At the PET-OMat-S (machine-learned potential) level, ordered RuAl₀.₅Ga₀.₅ in P4/mmm shows an elastic stiffness c44 of 114.2 GPa, a ν_VRH of 0.298, a longitudinal sound velocity vl (polycrystalline) of 5.947 km/s, a transverse sound velocity vt of the polycrystalline aggregate of 3.187 km/s and a θD from the mean sound velocity of 442.8 K.